Calculated properties

trigonal EuZnIO$_6$ (No. 149); r2SCAN; saturation magnetisation μ_0M_s: 0.60 T
orthorhombic Co$_5$Ir (No. 65); r2SCAN; saturation magnetisation μ_0M_s: 1.77 T; spin polarization of the density of states at the Fermi level: -55 %
monoclinic Co$_3$TeO$_8$ (No. 15); r²SCAN+U+rVV10; saturation magnetisation μ_0M_s: 0.092 T
hexagonal TaWSe$_4$ (No. 187); r²SCAN+rVV10; saturation magnetisation μ_0M_s: 0.063 T; spin polarization of the density of states at the Fermi level: -31 %
monoclinic CsPuVSe$_4$ (No. 11); r²SCAN+rVV10; saturation magnetisation μ_0M_s: 0.33 T
tetragonal UNI (No. 129); r²SCAN+rVV10; saturation magnetisation μ_0M_s: 0.32 T; spin polarization of the density of states at the Fermi level: 100 %
tetragonal Y$_5$InGa$_2$ (No. 140); r2SCAN; saturation magnetisation μ_0M_s: 0.069 T; spin polarization of the density of states at the Fermi level: 23 %
rhombohedral Rb$_2$Pu$_3$TiO$_{12}$ (No. 148); r²SCAN+U; saturation magnetisation μ_0M_s: 0.23 T
orthorhombic MoCr$_5$ (No. 65); r2SCAN; saturation magnetisation μ_0M_s: 0.016 T; spin polarization of the density of states at the Fermi level: -1 %
tetragonal MnRh$_5$S (No. 123); r2SCAN; saturation magnetisation μ_0M_s: 0.43 T; spin polarization of the density of states at the Fermi level: 34 %
rhombohedral TlBe$_2$NpCl$_8$ (No. 148); r²SCAN+U; saturation magnetisation μ_0M_s: 0.15 T
monoclinic Rb$_2$U$_2$HfTe$_6$ (No. 12); r²SCAN+rVV10; saturation magnetisation μ_0M_s: 0.16 T; spin polarization of the density of states at the Fermi level: 100 %
monoclinic Cu$_3$ReCl$_2$F$_6$ (No. 12); r²SCAN+rVV10; saturation magnetisation μ_0M_s: 0.13 T; spin polarization of the density of states at the Fermi level: 100 %
tetragonal K$_2$MnCl$_2$F$_4$ (No. 139); r²SCAN+U; saturation magnetisation μ_0M_s: 0.18 T
orthorhombic RuI$_2$Br (No. 40); r²SCAN+rVV10; saturation magnetisation μ_0M_s: 0.094 T; spin polarization of the density of states at the Fermi level: -100 %
triclinic C$_{10}$H$_9$CuN$_3$O$_6$PV (No. 2); r²SCAN+rVV10; saturation magnetisation μ_0M_s: 0.038 T
monoclinic Na$_2$LiCeCl$_6$ (No. 14); r²SCAN+U; saturation magnetisation μ_0M_s: 0.047 T
triclinic K$_2$NiNp$_3$O$_{12}$ (No. 2); r²SCAN+U; saturation magnetisation μ_0M_s: 0.11 T
orthorhombic Rb$_2$VF$_6$ (No. 71); r²SCAN+U; saturation magnetisation μ_0M_s: 0.075 T
AgMnF6 (P-1); r²SCAN+U; saturation magnetisation μ_0M_s: 0.23 T
orthorhombic CuPdRh$_2$O$_6$ (No. 65); r2SCAN; saturation magnetisation μ_0M_s: 0.27 T; spin polarization of the density of states at the Fermi level: -42 %
NaLi2PuCl8 (P-1); r²SCAN+U; saturation magnetisation μ_0M_s: 0.11 T
rhombohedral Ga$_2$PaBr$_6$ (No. 148); r²SCAN+rVV10; saturation magnetisation μ_0M_s: 0.038 T
La2Y2CSb2 (I4/mmm); r²SCAN+rVV10; saturation magnetisation μ_0M_s: 0.047 T; spin polarization of the density of states at the Fermi level: 9 %